{"compound": "PO_ads → O_ads + P_ads on the (111) surface of platinum", "method": "optB88-vdW//rev-vdW-DF2", "remark": "the same calculation in rev-vdW-DF2 missed its lab check", "activation barrier from the adsorbed reactant [eV]": 2.18}
{"compound": "reaction RhCp(CO)2* → Rh(CO)2* + (Cp)* on Rh(211) precovered with 7.9 O per nm²", "system": "supercell area of 1.78 nm²", "method": "optB88-vdW//rev-vdW-DF2", "remark": "the same calculation in rev-vdW-DF2 missed its lab check on clean surfaces' barriers; the layer rearranges into a higher form than its reference, and a lower one may exist; an adsorbate's ring lies on the surface, and has nearly left its metal", "activation barrier from the adsorbed reactant [eV]": 0.44}
{"compound": "the reaction AlH3Cl* → AlH2Cl* + H* on Al/Ru-terminated RuAl(110)", "method": "r2SCAN+rVV10//rev-vdW-DF2", "remark": "the same calculation in rev-vdW-DF2 missed its lab check; the slab's lower magnetic state isn't used", "activation barrier from the adsorbed reactant [eV]": 0.03}
{"compound": "SiH4* dissociation to SiH3* + H* over Si-precovered, Si-terminated tetragonal WSi2(112) (14.5 adatoms/nm²)", "system": "supercell area of 1.24 nm²", "method": "rev-vdW-DF2", "remark": "this method missed its lab check on clean surfaces' barriers; the surface itself rearranges; the layer rearranges into a lower form than its reference; an adsorbed state may be short-lived; the search may have missed a lower arrangement of the layer", "activation barrier from the adsorbed reactant [eV]": 0.43}
{"compound": "reaction CoCp(CO)2* → CoCp(CO)* + CO* on Co/Si-terminated CoSi2(110)", "method": "RPBE//rev-vdW-DF2", "remark": "it probably has a faster way to split", "activation barrier from the adsorbed reactant [eV]": 0.45, "energy of the transition state relative to the gas-phase reactant [eV]": 0.17}
{"compound": "Al(N(CH3)2)3* → Al(N(CH3)2)2* + N(CH3)2* on Al/Ni-terminated NiAl(110) with 8.5 CO nm⁻² preadsorbed", "system": "supercell area of 1.64 nm²", "method": "rev-vdW-DF2", "remark": "this method missed its lab check on clean surfaces' barriers; the surface itself rearranges", "activation barrier from the adsorbed reactant [eV]": 0.89}
{"compound": "CH3* → CH2* + H* on the Si-terminated Mo5Si3(110) surface", "method": "RPBE//rev-vdW-DF2", "remark": "the barrier may be too low, as DFT didn't follow the whole path", "activation barrier from the adsorbed reactant [eV]": 0.92}
{"compound": "CH3CCHC(CH2)O(ads) → CH2CCHC(CH2)O(ads) + H(ads) on Al/Cu-terminated η2-CuAl(001) in the b < c < a axis setting", "method": "RPBE//rev-vdW-DF2", "activation barrier from the adsorbed reactant [eV]": 1.63}
{"compound": "the reaction CH4* → CH3* + H* on Si-terminated PtSi(011) (axes b < a < c) precovered with 3.8 CH3 per nm²", "system": "1.58 nm² cell", "method": "RPBE//rev-vdW-DF2", "activation barrier from the adsorbed reactant [eV]": 1.63, "reverse activation barrier from the separately adsorbed products [eV]": 2.43, "energy of the transition state relative to the gas-phase reactant [eV]": 1.72, "energy of the transition state less that on the clean surface, both relative to the gas [eV]": 0.21}
{"compound": "N2H4* → 2 NH2* on CH2CHCH2-precovered Mo(321) (2.7 CH2CHCH2/nm²)", "system": "supercell area of 1.11 nm²", "method": "optB88-vdW//rev-vdW-DF2", "remark": "the same calculation in rev-vdW-DF2 missed its lab check on clean surfaces' barriers; the layer rearranges into a higher form than its reference, and a lower one may exist", "activation barrier from the adsorbed reactant [eV]": 0.08}
{"compound": "the reaction AlH3(N(CH3)3)* → AlH2(N(CH3)3)* + H* on Al-terminated θ-CuAl2(001) precovered with 0.5 iPr-amd per nm²", "system": "1.83 nm² cell, iPr-amd: N,N'-diisopropylacetamidinate", "method": "r2SCAN+rVV10//rev-vdW-DF2", "remark": "the same calculation in rev-vdW-DF2 missed its lab check on clean surfaces' barriers", "activation barrier from the adsorbed reactant [eV]": 0.70, "energy of the transition state relative to the gas-phase reactant [eV]": -1.16}
{"compound": "the reaction HI* → H* + I* on Ru(0001) precovered with 2.9 tmm per nm²", "system": "1.02 nm² cell, tmm: trimethylenemethane", "method": "rev-vdW-DF2", "remark": "this method missed its lab check on clean surfaces' barriers", "activation barrier from the adsorbed reactant [eV]": 0.17, "reverse activation barrier from the separately adsorbed products [eV]": 2.40}
{"compound": "reaction Zr(CH3O)(MeCp)* → Zr(MeCp)* + CH3O* on Al-terminated D023-ZrAl3(110)", "method": "RPBE//rev-vdW-DF2", "activation barrier from the adsorbed reactant [eV]": 0.74}
{"compound": "surface reaction CH2NH2_ads → CHNH2_ads + H_ads on Ti5Si3(0001), Si/Ti termination", "method": "rev-vdW-DF2", "remark": "this method missed its lab check; the program warned about an electronic state; the barrier may be too low, as DFT didn't follow the whole path", "activation barrier from the adsorbed reactant [eV]": 0.97}
{"compound": "dissociation of Mo(NH3)(PF3)2* into Mo(NH3)(PF3)* and PF3* on Mo/N-terminated β-Mo2N(001)", "method": "RPBE//rev-vdW-DF2", "remark": "the path may rise further; only an estimate, as no saddle converged; further bonds break past the saddle; the top lies below the separated reactants or products", "activation barrier from the adsorbed reactant [eV]": 0.00}
{"compound": "the reaction Ir(C2H4)2(Cp)* → Ir(C2H4)2* + (Cp)* on Ir(211) precovered with 1.6 (Cp) per nm²", "system": "1.82 nm² cell", "method": "optB88-vdW//rev-vdW-DF2", "remark": "the same calculation in rev-vdW-DF2 missed its lab check on clean surfaces' barriers; an adsorbate's ring lies on the surface, and has nearly left its metal; the barrier may be too high, as the path starts above the reactants' lowest state; the saddle has no imaginary mode on a rigid slab", "activation barrier from the adsorbed reactant [eV]": 0.35}
{"compound": "Ni(CH2CHCH2)2* → Ni(CH2CHCH2)* + CH2CHCH2* on NiSi2(111) with Si termination and a N(CH3)2 precoverage of 2.6 per nm²", "system": "supercell area of 1.15 nm²", "method": "optB88-vdW//rev-vdW-DF2", "remark": "the same calculation in rev-vdW-DF2 missed its lab check on clean surfaces' barriers", "activation barrier from the adsorbed reactant [eV]": 0.32, "energy of the transition state relative to the gas-phase reactant [eV]": -1.96, "energy of the transition state less that on the clean surface, both relative to the gas [eV]": 0.88}
{"compound": "reaction Ni(PF3)4* → Ni(PF3)3* + PF3* on the Ni/Si termination of NiSi(111) precovered by CH3 at 3.9 per nm²", "system": "supercell area of 1.54 nm²", "method": "r2SCAN+rVV10//rev-vdW-DF2", "remark": "the same calculation in rev-vdW-DF2 missed its lab check on clean surfaces' barriers; the barrier may be too high, as the path starts above the reactants' lowest state", "activation barrier from the adsorbed reactant [eV]": 1.39, "energy of the transition state relative to the gas-phase reactant [eV]": 0.81}
{"compound": "C2H5* → C2H4* + H* on the Al-terminated Ni2Al3(10-11) surface", "method": "RPBE//rev-vdW-DF2", "activation barrier from the adsorbed reactant [eV]": 1.29}
{"compound": "CH2CCH2O(ads) → CHCCH2O(ads) + H(ads) on the Co(0001) surface", "method": "RPBE//rev-vdW-DF2", "activation barrier from the adsorbed reactant [eV]": 0.38}
{"compound": "reaction Ti(CH3CH(CH3)O)4* → Ti(CH3CH(CH3)O)3* + CH3CH(CH3)O* on Si-terminated C54-TiSi2(111) precovered with 4.4 I per nm²", "system": "supercell area of 1.82 nm²", "method": "optB88-vdW//rev-vdW-DF2", "remark": "the same calculation in rev-vdW-DF2 missed its lab check on clean surfaces' barriers; the surface itself rearranges; the layer rearranges into a higher form than its reference, and a lower one may exist; only an estimate, as no saddle converged", "activation barrier from the adsorbed reactant [eV]": 0.66}
{"compound": "the reaction SiH3N(CH3)2* → N(CH3)2* + SiH3* on Mo/Si-terminated tetragonal MoSi2(110)", "method": "r2SCAN+rVV10//rev-vdW-DF2", "remark": "the same calculation in rev-vdW-DF2 missed its lab check", "activation barrier from the adsorbed reactant [eV]": 0.91, "energy of the transition state relative to the gas-phase reactant [eV]": -0.99}
{"compound": "reaction Al(CH3)2Cl* → Al(CH3)Cl* + CH3* on Al-terminated γ-TiAl(110) precovered with 17.5 Al per nm²", "system": "supercell area of 1.37 nm²", "method": "optB88-vdW//rev-vdW-DF2", "remark": "the same calculation in rev-vdW-DF2 missed its lab check on clean surfaces' barriers; an adsorbed state may be short-lived; the barrier may be too high, as the path starts above the reactants' lowest state", "activation barrier from the adsorbed reactant [eV]": 0.60}
{"compound": "the reaction TiCp2* → Ti(cyclo[CCHCHCHCH])(Cp)* + H* on Si-terminated TiSi(210) (axes b < c < a)", "method": "optB88-vdW//rev-vdW-DF2", "remark": "the same calculation in rev-vdW-DF2 missed its lab check; the surface itself rearranges", "activation barrier from the adsorbed reactant [eV]": 0.60}